{"formula": "MgPt₂Co", "sg": "C2/m", "xc": "SOGGA", "magnetic moment per atom [Bohr magnetons per atom]": 0.52}
{"formula": "Hg₂Ge₂Bi₃As", "sg": "C2", "xc": "PET-OMat-S (machine-learned potential)", "E_f [eV per atom]": 0.17}
{"formula": "ordered TaSi₀.₅Ge₀.₅", "sg": "Cmmm", "xc": "PBEsol", "bulk modulus B0 [GPa]": 184}
{"formula": "Al₆NP₂As₃", "sg": "P3m1", "xc": "PBEsol", "remark": "without LO-TO splitting", "top zone-centre optical mode [cm-1]": 685}
{"formula": "Ni₂SnSb", "sg": "R3̄m", "xc": "LDA", "average DOS within approximately ±0.2 eV of the Fermi level [states/eV per atom]": 0.612, "average band velocity magnitude at EF [10⁵ m/s]": 7.695}
{"formula": "In", "sg": "I4/mmm", "xc": "PBEsol", "θD from elastic constants [K]": 117.2, "observed": "Debye temperature = 108 K (tetragonal, 0 K, calorimetric)"}
{"formula": "WPt₃", "sg": "P6₃/mmc", "xc": "r²SCAN+rVV10", "V/N [Å³/atom]": 15.1}
{"formula": "ordered Mg₀.₅Zn₀.₅O", "sg": "P4/mmm", "xc": "r²SCAN0", "calculated bandgap [eV]": 4.67, "observed": "Mg0.5Zn0.5O (alloy): band gap = 4.5 eV (film)"}